Computed values

PET-OMAD-S (machine-learned potential) predicts that Ga2TeS (#123) has a K0 of 63 GPa.

When unstrained LiNO3 (G0_1 type, R-3c) is measured, a = 4.68, c = 15.23 Å. When unstrained LiNO3 (hexagonal, R-3c) is measured, the density is 2.38 g/cm³. DFT (PBEsol) predicts that LiNO3 (#167) (-0.5% uniaxial strain along [11-20]) has a unit-cell edge length a of 4.687 Å, a cell length c of 14.90 Å, a ρ_calc of 2.430 g/cc, a mean NN distance of 1.433 Å, a distance from lithium to the closest atom in its first coordination shell of 2.123 Å and a d_max from Li to its first coordination shell of 2.135 Å.